cubic strontium titanium trioxide, Pt on the Sr site
functional: r2SCAN meta-GGA
remark: this charge state isn't settled
minimum Pt–O interatomic distance in charge state +6: 1.97 angstrom
platinum displacement from the lattice site in the +6 charge state: 0.82 angstrom
minimum Pt–O interatomic distance in charge state +5: 1.96 angstrom
platinum displacement from the lattice site in the +5 charge state: 0.92 angstrom
minimum Pt–O interatomic distance in charge state +1: 2.06 angstrom
platinum displacement from the lattice site in the +1 charge state: 0.98 angstrom